Computed values

Crystal	Symmetry	System	Functional	Remark	Calculated smallest direct gap [eV]
YSc2InN4	Pmmm	-	vdW-DF	-	0.812
ordered PbZr0.5Hf0.5O3	P4mm	with the lattice vectors of Pb2ZrTiO6	DFT-PBE	doubtful	2.795